DFT results

compound & symmetry & system & method & remark & result \\
\hline
Tl$_{3}$ErBi$_{2}$S$_{6}$ & C2/m & - & r²SCAN+rVV10 shifted to the HSE06 gap & - & static refractive index n(0) 3.16; ε$_{inf}$ 9.97; real refractive index (589 nm) 3.79; long-wavelength Δn 0.046; Δn(589 nm) 0.039; photon energy at which the direct absorption coefficient reaches 1 μm⁻¹ 2.13 eV \\
LiCeClF$_{4}$ & C2/m & - & r²SCAN + SOC & - & valence-band spin-splitting energy 0.00 meV; spin-splitting parameter α of the valence band 0.00 eV Å; spin splitting Δ$_{CB}$ 0.00 meV; conduction-band spin-splitting coefficient α 0.00 eV Å \\
Li$_{6}$CuF$_{8}$ & I4/mmm & - & r²SCAN+U & - & mean Li Bader volume 2.9 Å^3; mean Cu Bader volume 8.0 Å^3; mean F Bader volume 13.7 Å^3 \\
MgGa$_{6}$ & P4/nbm & - & r²SCAN & - & Ga 4s PDOS at E$_{F}$ (states/eV/Ga atom) 0.061; Ga 4p PDOS at E$_{F}$ (states/eV/Ga atom) 0.28 \\
Ca3Cu6Al2 & Im-3m & - & r²SCAN & - & Cu 3d orbital occupancy per atom 9.8; mean energy of the filled copper 3d states measured from the Fermi level -3.24 eV; Al 3p orbital occupancy per atom 3.1; mean energy of the filled aluminum 3p states measured from the Fermi level -2.59 eV \\
Mg$_{2}$Rh$_{3}$Ga & P4/mmm & - & r²SCAN & metallic, and in good metals electrons carry most of the heat & B/G 1.86; P-wave velocity V$_{P}$ 5.58 km s⁻¹; transverse elastic wave velocity v$_{t}$ 3.12 km s⁻¹; v$_{m}$ 3.48 km s⁻¹; Debye temperature 427 K; minimum lattice thermal conductivity 1.1 W/(m K) \\
AgCuAsS$_{4}$ & I$\bar{4}$ & - & r²SCAN & - & formation energy -0.11 eV per atom \\
Na2BaUF8 & P1 & - & r²SCAN+U & - & shortest Na–F distance 2.22 Å; shortest U–F distance 2.25 Å; shortest Ba–F distance 2.59 Å \\
YHfGa$_{6}$ & P4/mmm & - & r²SCAN & - & formation energy -0.46 eV per atom \\
Sc$_{5}$Pt$_{9}$Si$_{7}$ & P$\bar{6}$ & - & r²SCAN & - & B$_{0}$ 177 GPa \\
Zr$_{3}$Ir$_{2}$CuGa$_{2}$Al & Amm2 & - & r²SCAN & - & free-carrier plasma energy without interband screening 3.52 eV; unscreened plasma energy (minimum over polarisation directions) 1.32 eV; lowest bulk plasmon energy 16.54 eV; opaque-surface solar absorptance α$_{sol}$ 42 %; daylight transmittance of a 10 nm film 21 %; spectral extent of optical hyperbolicity 0.35 eV \\
Y$_{8}$CSe$_{3}$S$_{3}$ & R$\bar{3}$m & - & r²SCAN & - & absorption cross section per unit volume of a small sphere in water from 400 to 700 nm 34 μm²/μm³; absorption cross section per unit volume of a small sphere in water from 700 to 1350 nm 8.1 μm²/μm³ \\
AcRhPuO6 & P312 & - & r²SCAN shifted to the HSE06 gap & - & computed excess of the optical onset over the energy gap 0.14 eV; photon energy at which the direct absorption coefficient reaches 10 μm⁻¹ 1.96 eV; coefficient of direct absorption for 589 nm light 11 per μm; ideal solar cell efficiency for a 0.5 μm thick absorber with direct absorption only 22.4 % \\
LiGdCu$_{2}$F$_{8}$ & I422 & Mössbauer hyperfine parameters of 155Gd & r²SCAN & - & gadolinium isomer shift δ$_{IS}$ (rel. to source in SmPd$_{3}$ matrix) 0.60 mm/s; Gd quadrupole coupling constant 4.05 mm/s; Gd-site V$_{zz}$ 9.19 ×10²¹ V/m²; Gd-site field-gradient asymmetry parameter 0.00 \\
Zr$_{3}$TeBr$_{7}$ & P3m1 & - & r²SCAN+rVV10 & - & m$_{e}$* (∥ ab) 10 m₀; electron mass parallel to the c-axis 4.0 m₀ \\
Rb$_{2}$LiInBi$_{2}$ & Ibam & - & r²SCAN+rVV10 & - & centroid of the occupied Bi 6s PDOS (E$_{VBM}$ = 0) -10.31 eV; Bi 6p orbital occupancy per atom 4.1; centroid of the occupied Bi 6p PDOS (E$_{VBM}$ = 0) -1.52 eV \\